Computed values

formula	case	functional	remark	result
amorphous SiO2 with 4.1 OH per nm²	band of the Si-O stretch of OH bonded to Si (mixed with the antisymmetric Mo-O stretch of O bonded to Mo and Si; Si-O stretch of O bonded to Mo and Si; the lower in wavenumber of 2 such; one mode per cell) at the reacting site after the step O-H* + O-MoCl4* → (O)2MoCl3* + HCl (earlier: MoCl5 binds at O-H and loses Cl as HCl), 1.5 nm² cell	r2SCAN+rVV10	one small patch, and a learned potential made the glass; the product may have lower forms	mean bond length ⟨r⟩ of the stretching bonds 1.615 Å; Cartesian harmonic force constant k coupling the two atoms along their bond 28.5 eV/Å²; fraction of the band's vibrational character from the assigned motion 32 %
(2×1)-reconstructed Si(100) surface with each dimer atom capped by a single H	band of the Si-H stretch of SiH bonded to three Si (one mode per cell) at the reacting site before the step Si-H* + BCl3 → Si-BCl2* + HCl, 1.2 nm² cell	r2SCAN+rVV10	-	mean bond length ⟨r⟩ of the stretching bonds 1.493 Å; Cartesian harmonic force constant k coupling the two atoms along their bond 16.1 eV/Å²